Q: What does HSE06 hybrid DFT give for a (1 1 0)-oriented surface of AgAsBaTe3 (space group P21/m, #11) (7.8 Å thick layer)?
A: The E_vac − E_CBM is 3.12 eV.

Q: What does HSEsol give for a (11-20)-oriented surface of ordered Na0.5Li0.5BeP (space group P-3m1, #164) (5.5 Å thick layer)?
A: The E_vac − E_CBM is 3.12 eV.

Task: estimate the DFT (PBEsol) result for the (11-20) surface of Cs2NaMnH6 (space group P-3m1) (6.2 Å film).
Answer: E_vac − E_CBM 1.64 eV

Task: estimate the HSE06 hybrid DFT result for a 2D sheet of indium monosulfide.
Answer: E_vac − E_CBM 4.23 eV

Task: estimate the sX-LDA result for the (11-20) surface of SrPb2Te3 (space group P-3m1) (11.5 Å film).
Answer: E_vac − E_CBM 3.66 eV

Q: What does r2SCAN meta-GGA give for a (0 1 0)-oriented surface of Al2As3Ga (space group Pmn21, #31) (12.1 Å thick layer)?
A: The E_vac − E_CBM is 4.09 eV.

Q: What does r2SCAN meta-GGA give for gold substituting for copper (Au_{Cu}) in a sheet of Cl6Cu2Sn (1-in-8 replacement)?
A: The E_vac − E_CBM is 5.04 eV.

Q: What does HSEsol give for the (100) surface of In4GaP4As (space group Imm2) (4.1 Å film)?
A: The E_vac − E_CBM is 3.67 eV.

Task: estimate the HSE12s result for a (11-20)-oriented surface of ordered Ga0.4Al0.6As0.4Sb0.6 (space group R3m, #160) (8.4 Å thick layer).
Answer: E_vac − E_CBM 3.95 eV

Task: estimate the DFT-LDA result for a 2D sheet of Br2HLa (space group P63/mmc, #194) (thickness 1 layer).
Answer: E_vac − E_CBM 3.51 eV

Q: What does DFT (PBEsol) give for a (1 0 0)-oriented surface of MgN4WZn2 (space group I-42m, #121) (4.7 Å thick layer)?
A: The E_vac − E_CBM is 5.20 eV.

Q: What does HSE06 hybrid DFT give for a (0001)-oriented surface of rhombohedral holmium oxyfluoride (6.3 Å thick layer)?
A: The E_vac − E_CBM is 1.47 eV.